the lanthanum selenide La$_{2}$Se$_{5}$ [Cmcm] was studied in r2SCAN+rVV10, where its bare plasma frequency ω$_{pl}$ equals 5.72 eV, its RMS Fermi velocity equals 13.9 ×10⁵ m/s, its bulk resistivity × electron mean free path equals 21.0 ×10⁻¹⁶ Ω m², its minimum plasma energy ħω_p equals 0.05 eV, its highest plasma frequency ω$_{p}$ in any direction equals 7.07 eV and its ρλ product along the best axis equals 13.8 ×10⁻¹⁶ Ω m².
Within DFT (r2SCAN), Ni$_{2}$IrCu intermetallic [Cmmm] is found to have a bare plasma frequency ω$_{pl}$ of 5.70 eV, an RMS Fermi velocity of 3.92 ×10⁵ m/s, a bulk resistivity × electron mean free path of 6.81 ×10⁻¹⁶ Ω m², a minimum plasma energy ħω_p of 4.87 eV, a highest plasma frequency ω$_{p}$ in any direction of 6.75 eV and a ρλ product along the best axis of 5.20 ×10⁻¹⁶ Ω m².